* tetragonal ordered Ta0.5Nb0.5C (P4/mmm, tetragonal): r2SCAN+D3(BJ) volume 11.1 Å³/atom
* Hf4 S3 Se2 Te3, 2D sheet: DFT (LDA) (remark: doubtful: it includes the strain energy of another functional's geometry) energy of mixing from Hf4S3Se5 and Hf4S3Te5 as such sheets -0.220 meV/atom
* hexagonal Nb1 S1 Se1 (P63mc, hexagonal), 2D sheet, 4 layers thick: PBE+D3(BJ) (remark: doubtful) work function 5.63 eV
* (001) monoclinic Ag2 In5 surface (C2/m, monoclinic), film thickness 21.3 Å: DFT-r2SCAN (remark: doubtful: it includes the strain energy of another functional's geometry) surface energy 0.43 J/m2